First-principles data

HSE06 on r2SCAN geometries run on amorphous In-Ga-Zn oxide (In:Ga:Zn = 2:1:1), In atom (bonded to 6 O; 3.91 Å from the defect) at an O vacancy holding one H (charge -1; as H on metal; the missing O was bonded to 2 In and 1 Ga; nearest metals In at 1.9 Å, Ga at 2.1 Å, In at 2.3 Å, Zn at 2.7 Å and Zn at 3.2 Å) (remark: such values missed their lab check, which had only other elements; a learned potential made the glass; it may ionize in a larger cell; metals trap two of the electrons, and in HSE06 such forms are almost never as stable as charge +1) finished: ¹¹⁵In NMR quadrupolar coupling parameter C_Q = -207 MHz
r²SCAN run on amorphous In-Ga mixed oxide with a molar In-to-Ga ratio of 1:2, In atom (bonded to 5 O at 2.08 to 2.25 Å), no defects, quench #2 (remark: such values missed their lab check, which had only other elements; a learned potential made the glass) finished: ¹¹⁵In NMR quadrupolar coupling parameter C_Q = -255 MHz, electric-field-gradient (EFG) asymmetry η = 0.41
LAK on r2SCAN geometries run on amorphous 10:1:1 indium-gallium-zinc oxide, In atom (bonded to 5 O at 2.07 to 2.24 Å), no defects, quench #1 (remark: such values missed their lab check, which had only other elements; a learned potential made the glass) finished: ¹¹⁵In NMR quadrupolar coupling parameter C_Q = 114 MHz
r²SCAN run on InGaZnO₄ with an amorphous structure, In atom (with a share of the trapped electrons; neighbours O at 2.13, 2.16 and 2.18 Å; nearest metal In at 2.80 Å; 3.43 Å from the defect) at interstitial H (charge -1; as a hydroxyl; nearest metals Zn at 2.2 Å, Ga at 2.4 Å, Ga at 2.6 Å, In at 2.7 Å and Ga at 3.1 Å) (remark: such values missed their lab check, which had only other elements; a learned potential made the glass; the structure isn't a minimum in HSE06; metals trap two of the electrons, and in HSE06 such forms are almost never as stable as charge +1; includes a lasting rearrangement of the glass) finished: ¹¹⁵In NMR quadrupolar coupling parameter C_Q = -265 MHz, electric-field-gradient (EFG) asymmetry η = 0.81